Calculated properties

crystal, system, theory, remark, result
non-crystalline HfO2 carrying 6.7 OH per nm² of surface, "surface O atom (bonded to 3 Hf; 3.7 Å below the adsorbate-free surface's top heavy atom) beside intact adsorbed HCHO, adsorbed at an areal density of 0.84/nm²", PBEsol ΔSCF on r²SCAN+rVV10 geometries, "its lab check passed, but had no case like this; one small patch, and a learned potential made the glass; at best metastable, as a reacted form is lower; a bond of the surface opens", "core-level O 1s binding energy (from the vacuum level of the adsorbate-free surface, calibrated to one measured line) 534.54 eV; core-level O 1s binding-energy shift (relative to the substrate's own line) 0.03 eV"
clean monoclinic ZrO2(001) slab, "O atom (in C5H7O2; bonded to C, and to 2 Zr of the surface) of reacted acetylacetone (enol) (split into C5H7O2 (on Zr) and H (on O)), adsorbed at an areal density of 0.93/nm²", r²SCAN ΔSCF on r²SCAN+rVV10 geometries, "its lab check passed, but had no case like this; the surface is metastable, as it has a lower form; other products may be lower", "core-level O 1s binding energy (from the vacuum level of the adsorbate-free surface, calibrated to one measured line) 537.94 eV; core-level O 1s binding-energy shift (relative to the substrate's own line) 2.26 eV; initial-state part of the O 1s shift (relative to the substrate's own line) 1.50 eV; final-state (screening) part of the O 1s shift (relative to the substrate's own line) 0.76 eV"
non-crystalline InGaZnO4 carrying 6.9 OH per nm² of surface, "surface O atom (bonded to 2 Zn, and to B of the adsorbate; 0.1 Å below the adsorbate-free surface's top heavy atom) beside the adsorbed product of the step O-H* + O-BCl2* → (O)2BCl* + HCl (earlier: BCl3 binds at O-H and loses Cl as HCl), adsorbed at an areal density of 0.86/nm²", PBEsol ΔSCF on r²SCAN+rVV10 geometries, "its lab check passed, but had no case like this; one small patch, and a learned potential made the glass; the surface is metastable, as it has a lower form; the product may have lower forms", "core-level O 1s binding energy (from the vacuum level of the adsorbate-free surface, calibrated to one measured line) 535.91 eV; core-level O 1s binding-energy shift (relative to the substrate's own line) 1.27 eV"
"ZnO(10-10) (wurtzite), fluorinated, 11.9 F per square nanometre", "surface O atom (bonded to 2 Zn, and to Si of the adsorbate; 1.3 Å below the adsorbate-free surface's top heavy atom) beside reacted SiCl4 (split into Cl3Si (on O) and Cl (on Zn)), adsorbed at an areal density of 0.75/nm²", r²SCAN ΔSCF on r²SCAN+rVV10 geometries, "its lab check passed, but had no case like this; the surface is metastable, as it has a lower form; other products may be lower", "core-level O 1s binding energy (from the vacuum level of the adsorbate-free surface, calibrated to one measured line) 538.47 eV; core-level O 1s binding-energy shift (relative to the substrate's own line) 1.30 eV; initial-state part of the O 1s shift (relative to the substrate's own line) 0.49 eV; final-state (screening) part of the O 1s shift (relative to the substrate's own line) 0.81 eV"
low-cristobalite SiO2 (101) facet terminated by single silanols at 4.9/nm², "surface O atom (bonded to Si, and to Al of the adsorbate; 0.3 Å below the adsorbate-free surface's top heavy atom) beside the adsorbed product of the step O-AlMe(OiPr)* → O-AlHMe* + Me2C=O (earlier: AlMe2(OiPr) monomer binds at O-H and loses Me as CH4), adsorbed at an areal density of 0.61/nm²", r²SCAN ΔSCF on r²SCAN+rVV10 geometries, "its lab check passed, but had no case like this; the product may have lower forms", "core-level O 1s binding energy (from the vacuum level of the adsorbate-free surface, calibrated to one measured line) 536.71 eV; core-level O 1s binding-energy shift (relative to the substrate's own line) -1.27 eV; initial-state part of the O 1s shift (relative to the substrate's own line) -1.17 eV; final-state (screening) part of the O 1s shift (relative to the substrate's own line) -0.10 eV"